Q: What does r2SCAN give for Mg₃CoPt₁₂ (space group P4/mmm)?
A: The mean Bader basin volume (Mg) is 4.9 Å³, the mean Bader basin volume (Co) is 9.8 Å³ and the mean Bader basin volume (Pt) is 17.9 Å³.